Simulation summary

pristine Cu₂O(111) surface, ligand transfer O* + SF4 → O-SF3* + F*, which hands F to a top Cu atom (originally bonded to 1 O), surface area of 1.24 nm² per cell; HSE06-D3(BJ)//r2SCAN+rVV10 (remark: not checked against measurements; a barrierless path may exist; its electronic state is in doubt; much of the barrier may be the way back from a partly reacted state; other bonds change too); activation energy of the reverse reaction: 1.72 eV